Calculated properties

crystal  space group  system  functional  remark  result
3C-silicon carbide  -  substitutional Cu impurity at the C site, at the chemical potential limit most favorable to the defect  r2SCAN with HSE06 band edges  further charges may be stable  E$_{form}$ at the VBM (q = +3) 1.77 eV; E$_{form}$ at the VBM (q = +2) 2.80 eV; E$_{form}$ at the VBM (q = 0) 6.08 eV; E$_{form}$ at the VBM (q = -1) 8.73 eV
Sn3GeO8  Immm  interstitial O, in the growth that favours it most  r2SCAN with HSE06 band edges  -  E$_{form}$ at the VBM (q = +2) 2.99 eV; E$_{form}$ at the VBM (q = +1) 2.78 eV; E$_{form}$ at the VBM (q = 0) 3.58 eV; E$_{form}$ at the VBM (q = -1) 6.92 eV; E$_{form}$ at the VBM (q = -2) 9.68 eV
zirconium molybdate (ZrMo$_2$O$_8$)  C2/m, no. 12  substitutional N impurity at the O site, most favourable growth environment for this defect, position 4i, (x, y, z) = (0.39, 0, 0.63)  r2SCAN+rVV10 with HSE06 band edges  further charges may be stable  E$_{form}$ at the VBM (q = +3) -2.49 eV; E$_{form}$ at the VBM (q = +1) 2.17 eV; E$_{form}$ at the VBM (q = 0) 4.25 eV; E$_{form}$ at the VBM (q = -1) 6.20 eV
CdInSbTe  R3m  C on Sb's site, in the growth that favours it most  r2SCAN+rVV10 with HSE06 band edges  -  E$_{form}$ at the VBM (q = 0) 3.35 eV; E$_{form}$ at the VBM (q = -1) 3.38 eV
silver(I) nitrate (AgNO$_3$)  R3c, no. 161  substitutional Sr impurity at the Ag site, at the chemical potentials of the host's decomposition phases  r2SCAN with HSE06 band edges  -  E$_{form}$ at the VBM (q = +1) -0.38 eV; E$_{form}$ at the VBM (q = -1) 5.58 eV
SrCaSi  Pnma, no. 62  native Ca interstitial, at the chemical potential limit most favorable to the defect  r2SCAN with HSE06 band edges  -  E$_{form}$ at the VBM (q = +2) 0.97 eV; E$_{form}$ at the VBM (q = +1) 1.80 eV; E$_{form}$ at the VBM (q = 0) 2.65 eV
ordered Mg$_{0.5}$Hg$_{0.5}$SnP$_2$  I$\bar{4}$, no. 82  substitutional Al impurity at the Sn site, 2b (0 0 0.5), allowed μ$_i$ giving the lowest defect E$_{form}$  r2SCAN+rVV10 with HSE06 band edges  -  E$_{form}$ at the VBM (q = +1) 1.78 eV; E$_{form}$ at the VBM (q = 0) 1.20 eV; E$_{form}$ at the VBM (q = -1) 1.23 eV
ordered In$_{0.875}$Ga$_{0.125}$P  F$\bar{4}$3m, no. 216  substitutional Si impurity at the Ga site, at the chemical potential limit most favorable to the defect  r2SCAN+rVV10 with HSE06 band edges  -  E$_{form}$ at the VBM (q = +1) -0.62 eV; E$_{form}$ at the VBM (q = 0) 0.77 eV